DFT results

cubic Y₂O₃ [No. 206], substitutional Ca impurity at the Y site neighboring a substitutional F impurity at the O site, in its lowest form at each charge | HSEsol (remark: the supercell may bias an open shell's anisotropy; not checked against measurements) | minimum dE_f/dε over defect orientations for biaxial tensile strain in the (001) plane, q = -1, EF at the VBM -52 meV/% | maximum dE_f/dε over defect orientations for biaxial tensile strain in the (001) plane, q = -1, EF at the VBM -38 meV/% | dE_f/dε for uniaxial stress ∥ [110] (ε > 0 in tension, q = -1, EF = E_VBM, min. over orientations) -30 meV/% | formation energy change per unit tensile strain under [110] uniaxial stress, highest value over orientations, q = -1, EF at the valence band maximum -8 meV/%
hydroxylated α-Al2O3(1-102), with 4.1 terminal OH and 4.1 bridging OH per nm², C atom (bonded to O and 2 C; one of 2 alike) of intact adsorbed acetylacetone (enol), coverage 0.82 per nm² | PBEsol ΔSCF on r²SCAN+rVV10 geometries (remark: not checked against measurements; at best metastable, as a reacted form is lower; less sure, as electrons probably drifted into a level that the hole pulls down) | ΔBE of C 1s with respect to C bonded to O and 2 C in isolated acetylacetone (C-O 1.25 Å, C-C 1.43 to 1.50 Å) -0.50 eV
H-capped Si(110) (every first-layer Si bearing a single H), ordered monolayer of the alkene C14H28 (Si-H* + R-CH=CH2 → Si-CH2CH2R*, R = dodecyl) | BEEF-vdW on rev-vdW-DF2 geometries (remark: this kind of calculation missed its lab check) | optimal packing density in terms of energy per molecule, comparing 3.19 and 4.79 3.19 molecules/nm²
4H-SiC [P63mc], Rh on C's site, 4H polytype, quasi-cubic (k) C site, charge -1, Rh relaxed off the site, no free-carrier scattering, 1e20 defects/cm³ | PBEsol (partly with r²SCAN force constants) + T-matrix and Boltzmann transport (remark: the same calculation in r2SCAN missed its lab check on dopants that give free carriers; the defect's scattering is probably a little low; from a small supercell, whose images affect the defect strongly) | κL (⊥ c, 300 K) 137 W m-1 K-1 | lattice thermal conductivity along the c axis at 300 K 124 W m-1 K-1